DFT results

formula; symmetry; system; method; remark; defect formation enthalpy ΔHf [eV]
Al3ZnBa; I4mm; neutral V_Zn, pure-element reservoirs, 45-atom supercell; rev-vdW-DF2; doubtful: it includes the strain energy of another functional's geometry; 1.39